Crystal, System, Method, Remark, "lg θeq for molecular adsorption at 250 °C, with no reactions considered"
(101) surface of α-cristobalite SiO2 at a coverage of 4.9 NH2 nm⁻², "(dimethylamino)trimethylsilane adsorbed, 1.63 nm² cell, gas at 10 Pa", transition-state theory on r2SCAN+rVV10, "not checked against measurements; the slab has a lower form; the surface is metastable, as it has a lower form", -7.5